Computed values

According to r2SCAN meta-GGA, solute Zr atoms in W2C (space group P-31m) (rich limits set by the pure elements or spontaneous vacancies, ignoring other compounds) (remark: this method missed its lab check) has an equilibrium activation energy for diffusion by the W vacancy mechanism, relative to its most stable site (W-rich limit) of 4.44 eV and an activation energy for W-vacancy-mediated diffusion at equilibrium under C-rich conditions, referenced to the most stable site of 4.40 eV.